DFT results

Al8Re4La in No. 139 by r2SCAN → volumetric mass density 8.47 g/cm3, cohesive energy 5.21 eV per atom, DOS at the Fermi level 0.34 per eV per atom
CsCuO2 in Cmcm by r2SCAN → volumetric mass density 4.06 g/cm3, energy above the lowest-energy combination of other phases 48 meV atom⁻¹, cohesive energy 3.66 eV per atom
BaCoWO6 in P312 by r²SCAN+U → volumetric mass density 6.16 g/cm3, energy above the lowest-energy combination of other phases 121 meV atom⁻¹
FeRuP in Pnma by r2SCAN → volumetric mass density 8.82 g/cm3, energy above the lowest-energy combination of other phases 27 meV atom⁻¹, cohesive energy 5.18 eV per atom, DOS at the Fermi level 0.51 per eV per atom
HgSrO2 in No. 194 by r²SCAN+rVV10 → volumetric mass density 6.69 g/cm3, energy above the lowest-energy combination of other phases -131 meV atom⁻¹, cohesive energy 3.97 eV per atom
CuGeI3 in No. 156 by r²SCAN+D4 → volumetric mass density 5.28 g/cm3, energy above the lowest-energy combination of other phases 36 meV atom⁻¹
CrMnTlO4 in No. 1 by r²SCAN+rVV10 → volumetric mass density 6.15 g/cm3, energy above the lowest-energy combination of other phases 22 meV atom⁻¹, cohesive energy 4.92 eV per atom
NbNaSe2 in No. 194 by r2SCAN → volumetric mass density 5.57 g/cm3, cohesive energy 4.34 eV per atom
Rb2AgCuF6 in P4/mmm by r2SCAN → volumetric mass density 4.99 g/cm3, energy above the lowest-energy combination of other phases 12 meV atom⁻¹, cohesive energy 3.59 eV per atom, DOS at the Fermi level 0.10 per eV per atom
CuLi2GeO4 in No. 121 by r2SCAN → volumetric mass density 4.20 g/cm3, energy above the lowest-energy combination of other phases 63 meV atom⁻¹, cohesive energy 4.52 eV per atom
Ag4TeS in P21 by r²SCAN+rVV10 → volumetric mass density 7.85 g/cm3, energy above the lowest-energy combination of other phases 26 meV atom⁻¹, cohesive energy 3.11 eV per atom, DOS at the Fermi level 0.00 per eV per atom [measured: Ag4TeS (cervelleite, P21/c): density = 8.53 g/cm³ (X-ray density)]
VHf2O6 in No. 136 by PBE → volumetric mass density 7.82 g/cm3, energy above the lowest-energy combination of other phases 101 meV atom⁻¹, cohesive energy 7.11 eV per atom